Calculated properties

Calculations on the Al<sub>Hf</sub>–Al<sub>Hf</sub> center in hafnium(IV) oxide (#29) (charge -1, spin 1/2, about C1 symmetry, nucleus: Hf with 7 O at 2.03 to 2.30 Å, 2.2 Å from the atom with the most spin) with DD-PBE0 on HSE06 geometries (remark: this charge is never the stable one; the electron may be partly the host's own; the isotropic part lacks core polarization) yield an isotropic ¹⁷⁷Hf hyperfine coupling a of -10.9 MHz and an axial ¹⁷⁷Hf hyperfine coupling b (A∥ = a + 2b) of -0.36 MHz.